DFT results

formula & symmetry & system & theory & remark & result \\
\hline
Al₂Sc₂Y₃N₇ & C2/m & O-on-N substitution (O(N)) (next to 3 Al and 3 Y), 1 in 21 & r²SCAN & doubtful: it includes the strain energy of another functional's geometry & substitutional energy -2.9 eV \\
In₆Zr₅Mg & P-1 & Ti-on-Zr substitution (Ti(Zr)) (next to 8 In, 1 Mg and 3 Zr), 1 in 10 & r²SCAN & - & DOS near EF (about ±0.4 eV) 0.568 states/eV per atom \\
CsH2I & Pmmn & (100) surface, 10.8 Å film & PET-OMat-S (machine-learned potential) & - & surface energy σ 0.1 J m-2 \\
Ga₄In₂Te₃S₃ & - & 2D form & vdW-DF-C09 & doubtful & ionization energy 5.5 eV \\
CdV₂Br₆ & - & Ti-on-vanadium substitution (Ti(V)) in a sheet, 1 in 10 & r²SCAN & - & substitutional energy -0.2 eV \\
Sn₂BaCs₂S₄ & C2/m & neutral S vacancy (V(S)) (6-fold site), 27-atom cell, from the pure elements & r²SCAN & - & energy of formation 2.4 eV \\
ordered Sr₀.₅Ca₀.₅Se₁.₅S₀.₅ & Aem2 & - & HSE & - & theoretical energy band gap 1.5 eV \\
Cu₃Ti₃O & Fd-3m & Bi-on-Ti substitution (Bi(Ti)), 1 in 12 & HSE & - & DOS near EF (about ±0.4 eV) 0.481 states/eV per atom \\
GaInAg₂GeO₆ & C2 & - & MACE-MPA-0 (machine-learned potential) & - & bulk modulus 95 GPa \\
Sc5GeTe5 & C2/m & (100) surface, 12.1 Å film & GGA-PBEsol & - & E_vac − EF 4.1 eV \\
Zn₃HgCd₂S₆ & P3m1 & In-on-Zn substitution (In(Zn)) (site 1 of 3), 1 in 12 & GGA-PBEsol & doubtful: the moment doesn't fit the electron count, so bands are partly filled on this k-mesh & theoretical largest eigenvalue gap in the neighborhood of the Fermi level 0.510 eV; theoretical energy of the lowest unoccupied state relative to the highest occupied state 0.000 eV \\
zircon-type VGdO₄ & - & Ge-on-O substitution (Ge(O)), 1 in 24 & HSE & - & theoretical energy of the lowest unoccupied state relative to the highest occupied state 1.637 eV; net magnetic moment of the simulation cell (spin only) 44 Bohr magnetons; largest on-site spin moment 6.953 Bohr magnetons \\
BeGePAs & I2₁2₁2₁ & Si-on-P substitution (Si(P)), 1 in 16 & HSE & - & theoretical largest eigenvalue gap in the neighborhood of the Fermi level 1.153 eV; theoretical energy of the lowest unoccupied state relative to the highest occupied state 0.000 eV \\
A15 PtNb₃ & - & Zr-on-Pt substitution (Zr(Pt)), 1 in 8 & r²SCAN & - & DOS near EF (about ±0.4 eV) 0.965 states/eV per atom \\
V2Ni3 & Cmcm & (001) surface, 6.1 Å film & PET-OMat-S (machine-learned potential) & - & surface energy σ 2.4 J m-2 \\
V₂Ti₂C₃N & R-3m & Sn-on-vanadium substitution (Sn(V)), 1 in 8 & GGA-PBEsol & - & DOS near EF (about ±0.4 eV) 0.430 states/eV per atom \\